{"formula": "Al segregated at the Σ5 (310)[001] symmetric tilt grain boundary in fcc Rh", "case": "solute at the most compressed Rh site of the GB, 1 atom per 0.91 nm²", "xc": "r2SCAN", "remark": "this method missed its lab check", "E_seg vs. substitutional solute in bulk Rh (E_seg < 0: segregation favored) [eV]": -0.07}